Task: estimate the HSE06+BSE result for rhombohedral BiNa2KBr6 [R3, #146].
Answer: E_b^exc of the direct-exciton ground state 1.252 eV, first bright exciton energy E_X 3.352 eV and RI at 589 nm (incl. excitons) 2.135

Q: What does GAM give for trigonal TiSi3C4 [P3m1, #156]?
A: The low-frequency dielectric constant is 14.4.

Q: What does PBEsol give for tetragonal AlAgMg2Ba [I4mm, #107]?
A: The electron-phonon resistivity at 300 K is 42.5 μΩ-cm.

Q: What does r²SCAN give for cubic IrWGe [F-43m, #216]?
A: The enthalpy of formation is 0.01 eV atom⁻¹.

Q: What does PBEsol give for LaAgF4 [P4/mmm]?
A: The n at 193 nm is 1.966, the extinction coefficient at 193 nm is 0.227, the polarization-averaged long-wavelength refractive index is 1.677 and the birefringence (n_e − n_o) is -0.018.

Task: estimate the LDA result for rhombohedral CuCNTe [R3m, #160].
Answer: enthalpy of formation 0.37 eV atom⁻¹

Q: What does HSE06 give for hexagonal CoRuTa [P6_3/mmc, #194]?
A: The mean atomic volume is 13.4 A^3/atom.

Task: estimate the HSE06 result for triclinic GaInAg2SSe3 [P1, #1].
Answer: calculated density 5.391 g cm⁻³, mean nearest-neighbor separation 2.437 Å, lattice parameter a 5.996 Å, b 6.064 Å, c 7.063 Å and average distance from In to its 4 nearest neighbors 2.572 Å

Q: What does PBEsol give for tetragonal Cu2AgPt [P4mm, #99]?
A: The (ρλ)_avg over directions is 9.057 10⁻¹⁶ Ω m², the bulk resistivity × MFP, basal plane is 8.319 10⁻¹⁶ Ω m², the bulk resistivity × MFP, c direction is 11.01 10⁻¹⁶ Ω m², the Hill-averaged Poisson ratio is 0.371, the longitudinal sound velocity v_l (polycrystalline) is 4.296 km/s and the v_t (polycrystal) is 1.947 km/s.

Q: What does r²SCAN give for orthorhombic Ir5Mo [Cmmm, #65]?
A: The mean atomic volume is 14.4 A^3/atom.

Task: estimate the LDA result for rhombohedral BiAlZn2O6 [R3, #146] (remark: doubtful).
Answer: mean clamped-ion dielectric constant 5.506 and polarization-averaged long-wavelength refractive index 2.347

Q: What does DD-r2SCANH give for rhombohedral Sn2SeS3 [R-3m, #166] ((0001) biaxial strain, ε = -2.4%)?
A: The calculated lowest direct bandgap is 1.895 eV.

Task: estimate the r²SCAN result for ScZr3 [P4/mmm] (remark: doubtful).
Answer: ρ_ph(300 K) in the ab plane 97.31 μΩ-cm, c-axis electron-phonon resistivity at 300 K 127.8 μΩ-cm, electron-phonon coupling strength λ 1.622 and average distance an electron travels between collisions at 300 K 1.386 nm

Q: What does PBEsol give for cubic PtV [Pm-3m, #221]?
A: The calculated electronic band gap is 0.00 eV.

Task: estimate the r2SCAN+D3(BJ) result for Ge2Sn3S4Se6 [P3m1] (remark: doubtful: the gap is so narrow that the bands may be inverted).
Answer: conduction-band effective mass 0.53 m0

Task: estimate the r²SCAN result for tetragonal Al2IrV [P4/mmm, #123].
Answer: enthalpy of formation -0.56 eV atom⁻¹